Simulation summary

Q: What does optB88-vdW give for a (10-10) slab of Ba-Pd-In compound BaPdIn in P-62m, no. 189 (20.1 Å thick film)?
A: The electron work function is 1.3 eV.

Q: What does r2SCAN give for a (1 0 0) slab of Sr-Al-Sn compound Sr3Al2Sn2 in Immm, no. 71 (11.1 Å thick film)?
A: The electron work function is 3.6 eV.

Task: estimate the r2SCAN result for the (001) surface of Ni8Sn2Sb in Immm (10.9 Å film).
Answer: electron work function 4.5 eV

Q: What does r2SCAN give for a (0 1 0) slab of yttrium copper telluride (Y2CuTe) in Cmcm, no. 63 (11.2 Å thick film)?
A: The electron work function is 3.7 eV.

Task: estimate the PBEsol result for an Y3CBi(10-10) slab in P6_3/mmc, no. 194 (17.5 Å thick film).
Answer: electron work function 3.5 eV

Task: estimate the LAK result for a free-standing 2D crystal of SbTeBr in P3m1, no. 156 (5L) (remark: doubtful).
Answer: electron work function 6.5 eV

Task: estimate the PBEsol result for a (010) film of NiAgSe3 (about 12 Å thick (on the ordered crystal's own axes)).
Answer: electron work function 5.2 eV

Q: What does r2SCAN+rVV10 give for a (11-20) slab of scandium copper phosphide (ScCu4P2) in R-3m, no. 166 (9.8 Å thick film)?
A: The electron work function is 4.5 eV.

Task: estimate the HSE06 result for a substitutional Cr impurity at the vanadium site (Cr_V) in a sheet of hafnium zirconium vanadium sulfide (HfZrVS6) (1 of 4 replaced) (remark: doubtful: this k-mesh is coarse for a metal).
Answer: electron work function 7.0 eV

Q: What does PBEsol give for a (1 1 0) slab of titanium ruthenium silicide (TiRu5Si4) in P4/mmm, no. 123 (8.3 Å thick film)?
A: The electron work function is 4.9 eV.

Q: What does PBEsol give for the (100) surface of SrCuO2 in Cmcm (7.2 Å film) (remark: doubtful)?
A: The electron work function is 2.1 eV.

Task: estimate the PBEsol result for a (0 1 0) slab of Co-Pd-Ni compound Co3PdNi in Cmcm, no. 63 (11.2 Å thick film).
Answer: electron work function 4.6 eV

Task: estimate the MS-PBEl result for the (010) surface of HfPdSb in Pnma (8.7 Å film).
Answer: electron work function 4.0 eV

Q: What does LDA give for a (10-10) slab of scandium nickel gallium germanide (Sc3NiGa3Ge2) in P-62m, no. 189 (5.7 Å thick film)?
A: The electron work function is 3.9 eV.

Task: estimate the r2SCAN result for a (10-10) slab of Ba-Zn compound BaZn in P6_3/mmc, no. 194 (12.0 Å thick film).
Answer: electron work function 2.5 eV

Q: What does HISS give for a (10-11) slab of Ti-Ag compound TiAg2 in P6/mmm, no. 191 (11.1 Å thick film)?
A: The electron work function is 4.2 eV.

Q: What does PBEsol give for the (001) surface of PtPd4Cu4 in I4/mmm (3.7 Å film)?
A: The electron work function is 5.1 eV.

Task: estimate the rVV10 result for a sheet of Hf2SeTe3 in Pm (1 layer).
Answer: electron work function 4.9 eV

Task: estimate the HISS result for a (110)-cut slab of Mg-Ag-In compound Mg4AgIn5 (about 9 Å thick, with gallium in place of the outermost indium).
Answer: electron work function 3.9 eV

Task: estimate the PBEsol result for a NiTiGeSi(1 0 0) slab in Pmn2_1, no. 31 (3.8 Å thick film).
Answer: electron work function 4.6 eV

Task: estimate the MGGAC result for a (001)-cut slab of W-Pd compound WPd4 (≈8-Å-thick layer).
Answer: electron work function 4.9 eV

Q: What does HSE06 give for the (100) surface of In8Al in I4/mmm (5.1 Å film)?
A: The electron work function is 4.1 eV.

Q: What does r2SCAN give for a (110) film of Ca2Pd2In3 (about 8 Å thick (on the ordered crystal's own axes), with Ba for the outermost Ca)?
A: The electron work function is 2.2 eV.

Q: What does r2SCAN give for the (100) surface of Pd8InAl2 in C2/m (12.9 Å film)?
A: The electron work function is 4.4 eV.

Task: estimate the HISS result for the (101) surface of ScNi2Ge3 in I4/mmm (7.7 Å film).
Answer: electron work function 4.8 eV

Q: What does PBEsol give for a (0 0 1) slab of strontium rhodium antimonide (Sr2Rh3Sb4) in Fmmm, no. 69 (13.3 Å thick film)?
A: The electron work function is 3.7 eV.

Task: estimate the LDA result for a Ta2CN(11-20) slab in P3m1, no. 156 (6.5 Å thick film).
Answer: electron work function 4.1 eV

Q: What does MS-B86bl give for a Mo2CSi(11-20) slab in P-6m2, no. 187 (8.9 Å thick film)?
A: The electron work function is 4.0 eV.

Q: What does PBEsol give for the (010) surface of Ta4Pd in Fmmm (9.0 Å film)?
A: The electron work function is 4.7 eV.

Task: estimate the PBEsol result for neutral antisite Se on the C sublattice (Se_C) in a sheet of Ta3CSe3 (calculated in a cell of 28 atoms).
Answer: electron work function 4.9 eV

Task: estimate the mBEEF result for the (010) surface of Mg3LaY2Ir3 in Amm2 (12.5 Å film).
Answer: electron work function 3.1 eV

Task: estimate the HSEsol result for an ordered Sb2Se1.5Te1.5(1 0 0) slab in Immm, no. 71 (8.5 Å thick film) (remark: doubtful).
Answer: electron work function 4.7 eV